Computed values

When Ba2ZrSnO6 [No. 123] is calculated with SevenNet-l3i5+D3(BJ) (machine-learned potential), the formation energy is -2.83 eV/atom.
We ran DFT (PBE) on a 2D form of Zr2SSe3 and found that its formation energy is -1.27 eV/atom.
When SiGe5N8 [No. 6] is calculated with PET-OMat-S (machine-learned potential), the formation energy is -0.27 eV/atom.
When NbZrSi2O8 [P-4m2] is calculated with MACE-MPA-0 (machine-learned potential), the formation energy is -2.53 eV/atom.
When MgSn3O4 [No. 123] is calculated with MACE-MPA-0 (machine-learned potential) (remark: doubtful: it relaxed to a cell whose proportions differ from the given one's by over 8%), the formation energy is -1.43 eV/atom.
We ran PET-OMat-S (machine-learned potential) on TaWTe4 [No. 187] (remark: doubtful: it includes the strain energy of another functional's geometry) and found that its formation energy is -0.20 eV/atom.
When AuCuMn2Sb2 [No. 8] is calculated with DFT (PBE), the formation energy is 0.06 eV/atom.
When Pt3PdGeSi3 [Pm] is calculated with r2SCAN meta-GGA, the formation energy is -0.61 eV/atom.
We ran DFT (PBEsol) on MgCdCo2O4 [No. 160] and found that its formation energy is -1.21 eV/atom.
We ran SCAN on Cr3WSb4 [No. 10] (remark: doubtful: it includes the strain energy of another functional's geometry) and found that its formation energy is 0.11 eV/atom.
When KCuMoN2 [No. 115] is calculated with WC (remark: doubtful: it includes the strain energy of another functional's geometry), the formation energy is 0.01 eV/atom.
We ran DFT (PBEsol) on GeSiP2O [Cc] and found that its formation energy is -0.61 eV/atom.
When NbTa3O8 [Cm] is calculated with DFT (PBEsol), the formation energy is -2.60 eV/atom.
We ran r2SCAN meta-GGA on Sr2RuNbO6 [No. 123] (remark: doubtful: it includes the strain energy of another functional's geometry) and found that its formation energy is -2.62 eV/atom.
We ran DFT (PBE) on Ag6AlBi [Pmm2] and found that its formation energy is 0.01 eV/atom.
We ran PBE+U on CaFe2B2O6 [I4/mcm] and found that its formation energy is -2.44 eV/atom.